crystal  system  theory  height gain of the Ga(OH) after 139.3 fs [Å]
GaN(10-10) with OH on all top-layer Ga sites and H on all top-layer N sites, one per site  recoil ejection of Ga(OH) from the surface, Ga(OH) launched as a whole with 12.06 eV along the outward normal, its Ga having 3 bonds to surface N and lying 2.15 Å below the outermost atom, 0.99 nm² surface cell, T = 0 K, single trajectory  r²SCAN molecular dynamics  3.51